First-principles data

crystal, symmetry, theory, computed band gap [eV]
ZrVMo2Si4, Pmm2, optB88-vdW, 0.00